Calculated properties

Task: estimate the GGA-PBEsol result for ordered Ba₀.₅Sr₀.₅HfO₃ (P4/mmm) (P4/mmm configuration, 67% heteroatomic pairs).
Answer: energy relative to the P4/mmm order with 33% unlike pairs 2.017 meV/atom